| Crystal | Space group | Theory | Field gradient Vzz (Ta) [×10²¹ V/m²] | Field gradient's asymmetry (Ta) | Quadrupole coupling size (Ta) [MHz] | Highest NQR line (Ta) [MHz] | Field gradient Vzz (Ni) [×10²¹ V/m²] | Field gradient's asymmetry (Ni) |
|---|---|---|---|---|---|---|---|---|
| B2NiTa2 | P4/mbm | r2SCAN | 10.7 | 0.99 | 821 | 157 | -2.56 | 0.00 |